Calculated properties

crystal & symmetry & system & observed & method & remark & result \\
\hline
TlSc$_{2}$RbSe$_{4}$ & No. 187 & at the lattice parameters of RbY$_{2}$TlSe$_{4}$ & - & rSCAN & - & average electron effective mass 1.12 m₀ \\
SbInO3 & Pnma & - & - & DFT-PBEsol & - & bulk modulus K 125 GPa \\
ordered Mg$_{0.2}$Zn$_{0.8}$S$_{0.2}$Te$_{0.8}$ & No. 119 & - & - & hybrid DFT (HSE06) & - & calculated band-gap energy 2.3 eV \\
CdPbSeTe & P4/nmm & at 1 GPa & - & MS-B86bl & - & threshold energy for strong absorption (10 per micrometer) 1.304 eV; refractive index at a wavelength of 193 nm 1.280; extinction coefficient at 193 nm 1.700 \\
Co$_{8}$Cr & No. 139 & uniaxial strain ε = +0.8% along [100] & - & PBEsol+DMFT & - & highest long-lived on-site d-electron moment in the paramagnetic (PM) phase 0.486 μB; largest instantaneous d-shell magnetic moment 2.111 μB; ratio of the quasiparticle effective mass to the band mass 1.830 \\
InIrSr$_{2}$O$_{6}$ & No. 12 & (001) biaxial strain, ε$_{∥}$ = +1.5%, ε$_{⊥}$ = 0 & - & DFT-PBEsol & - & DOS near E$_{F}$ (about ±0.2 eV) 0.494 states/eV per atom; spin polarization near the Fermi level -78.71 %; maximum spin magnetic moment on a single atom 1.084 μB; E$_{strain}$ 5.421 meV/atom; avg. in-plane stress (+ = tension) 4.632 GPa \\
SrPbO$_{3}$ (strontium plumbate) & No. 167 & at the lattice parameters of SrTiO$_{3}$ & - & hybrid DFT (HSE06) & - & average nearest-neighbor distance 2.059 Å; average of the 6 shortest interatomic distances from the Pb site 2.006 Å \\
SrAl2ZrO6 & R32 & - & - & LAK & - & average electron effective mass 1.47 m₀ \\
WTeO$_{6}$ & No. 147 & - & - & SCAN & doubtful: it includes the strain energy of another functional's geometry & total-energy difference E − E(ordered R-3) -2.602 meV/atom \\
NbCu3 & Pm-3m & on the lattice of NbRu3 & - & MGGAC & - & mean Fermi speed 1.961 10⁵ m/s \\
ordered Hf$_{0.8}$Zr$_{0.2}$S$_{1.8}$Te$_{0.2}$ & No. 156 & - & - & mBEEF & doubtful: it includes the strain energy of another functional's geometry & E$_{form}$ -1.6 eV atom⁻¹ \\
Cu2CdHfSe4 & P1 & - & - & SG4 & - & calculated band-gap energy 0.2 eV \\
HgAgKS$_{2}$ & No. 1 & - & - & MGGAC & - & average electron effective mass 0.31 m₀ \\
FeRhMnHf & No. 216 & - & - & DFT-PBEsol & - & V/N 14 A^3/atom \\
Pd$_{2}$Pt$_{2}$Ba$_{2}$As$_{3}$ & No. 119 & at the lattice parameters of Ba$_{2}$Pt$_{2}$Pd$_{2}$P$_{3}$ & - & OFR2 & doubtful & DOS near E$_{F}$ (about ±0.2 eV) 0.401 states/eV per atom \\
Cu$_{3}$CS$_{4}$ & No. 121 & - & - & DFT (LDA) & - & DOS near E$_{F}$ (about ±0.2 eV) 0.632 states/eV per atom \\
Sn$_{3}$In$_{2}$S$_{3}$Te$_{3}$ & No. 160 & - & - & MACE-MPA-0 (machine-learned potential) & doubtful: it includes the strain energy of another functional's geometry & E$_{form}$ -0.3 eV atom⁻¹ \\
SrMoO$_{4}$ (strontium molybdate) & No. 140 & - & SrMoO4 (I41/a): refractive index 1.91 (at 589 nm) & HSE06+BSE & - & lowest direct exciton binding energy 1.512 eV; first bright exciton energy E$_{X}$ 3.423 eV; n(589 nm) with excitonic effects 2.016 \\
PbRb$_{2}$Br$_{4}$ & No. 12 & - & - & PET-OMat-S (machine-learned potential) & doubtful: it relaxed to a cell whose proportions differ from the given one's by over 8%; without LO-TO splitting & highest phonon wavenumber at q = 0 (without LO–TO splitting) 125 cm^-1 \\
MgPbSe$_{2}$ & No. 59 & - & - & hybrid DFT (HSE06) & - & calculated E$_{g}$^dir 1.898 eV \\
BiSc$_{4}$S$_{3}$ & No. 139 & - & - & DFT (r2SCAN) & - & V/N 20 A^3/atom \\
AlMg$_{2}$SrGe & No. 107 & - & - & PET-MAD-S 1.6 (machine-learned potential) & without LO-TO splitting & highest phonon wavenumber at q = 0 (without LO–TO splitting) 325 cm^-1 \\
PdNa$_{2}$I$_{6}$ & No. 148 & - & - & PET-MAD-S 1.6+D3(BJ) (machine-learned potential) & - & E$_{form}$ -1.0 eV atom⁻¹ \\
ordered Y$_{3}$Sc$_{0.5}$In$_{0.5}$N$_{4}$ & No. 10 & uniaxial strain ε = +1.6% along [100] & - & evGW0@r2SCAN & - & calculated band-gap energy 1.1 eV \\